First-principles data

InCl (indium monochloride) [Cmcm] was studied in the Wannier-Mott model (on r2SCAN's masses and permittivity), where its E_b (Wannier-Mott) equals 0.083 eV and its effective Bohr radius of the Mott-Wannier exciton equals 14.4 Å.
Within r²SCAN, HfTcZr [Cmcm] is found to have a density ρ of 10.58 g/cm^3, a cohesion energy of 6.46 eV/atom and a Fermi-level density of states of 0.629 per eV per atom.
AgBr₃Cd [R3̄] was studied in HSE, where its calculated direct band gap equals 3.25 eV, its density ρ equals 4.92 g/cm^3 and its decomposition energy (negative if stable) equals 19 meV/atom.
Within HSE, Ac₂AlO₆Sc [Fm3̄m] is found to have a calculated direct band gap of 5.30 eV.
Within r2SCAN+rVV10, B₂NaNbO₆ [Cc] is found to have a ΔH_f of -2.65 eV/atom.
Within r²SCAN, Li₃FeN₂ (lithium nitridoferrate(III)) [Ibam] is found to have a ΔH_f of -0.56 eV/atom.
AgAu₃Se₂ [R3̄m] was studied in r2SCAN+rVV10, where its ΔH_f equals 0.02 eV/atom.
Within r²SCAN, K₂MoS₂ [R3̄] is found to have a volume per atom of 25.1 Å3/atom.
Ba₂LaO₆Ta [C2/m] was studied in DD-r2SCANH with spin-orbit coupling, where its offset of the lowest direct gap above the band gap computed with DD-r²SCANH equals 0.13 eV.
BiCaLi [Pnma] was studied in HSE, where its ΔH_f equals -0.93 eV/atom.
BiCs₄NaSe [R3m] was studied in HSE, where its total magnetic moment per atom equals 0.00 μ_B/atom.
Within r2SCAN+rVV10, Cl₆PdZr [C2/c] is found to have a total magnetic moment per atom of 0.00 μ_B/atom.
Pt₃Te₂ [R3̄m] was studied in vdW-DF-cx, where its density ρ equals 12.99 g/cm^3, its decomposition energy (negative if stable) equals 105 meV/atom and its Fermi-level density of states equals 0.53 per eV per atom.
Within r2SCAN+U, Ca2CoPaO6 [R-3] is found to have a ΔH_f of -2.98 eV/atom.
Within r²SCAN, B₄Li₂Mg [R3̄m] is found to have a ΔH_f of -0.18 eV/atom.
Within r²SCAN, Al₂Ga₃O₁₂Sc₃ [Ia3̄d] is found to have a ΔH_f of -3.02 eV/atom.